Computed values

Task: estimate the LDA result for a sheet of HfZrVSe₆ (+2% equibiaxial in-plane strain).
Answer: magnetic moment per atom 0.22 μB/atom

Q: What does r2SCAN give for Sr₂NiTeO₆ (P4/mcc, tetragonal) (remark: not the ground state)?
A: The magnetic moment per atom is 0.19 μB/atom.

Task: estimate the BLYP result for FePtPd6 (P4/mmm).
Answer: magnetic moment per atom 0.63 μB/atom

Q: What does LAK give for VNiSi (F-43m)?
A: The magnetic moment per atom is 0.33 μB/atom.